DFT results

We ran MACE-MPA-0 (machine-learned potential) on monoclinic ordered Si0.5Ge0.5 (space group #8) (biaxially strained by -1.6% in the (010) plane) and found that its elastic strain energy is 5.828 meV atom⁻¹ and its average in-plane stress (tensile positive) is -2.735 GPa.
We ran DFT (PBEsol) on trigonal Co5Ag2Cu (space group #156) ((0001) biaxial strain, ε_∥ = -2.25%, ε_⊥ = 0) and found that its DOS near E_F (about ±0.2 eV) is 0.797 states/eV per atom, its spin polarization P close to the Fermi level is -59.13 %, its maximum local spin moment is 1.607 μ_B, its elastic strain energy is 19.90 meV atom⁻¹ and its average in-plane stress (tensile positive) is -12.28 GPa.
We ran PET-OMat-S (machine-learned potential) on monoclinic YNbO4 (space group #4) (biaxially strained by -1% in the (001) plane) and found that its elastic strain energy is 2.337 meV atom⁻¹ and its average in-plane stress (tensile positive) is -3.062 GPa.
We ran DFT (r2SCAN) on orthorhombic W2MoSi6 (space group #21) and found that its incompressibility is 232 GPa.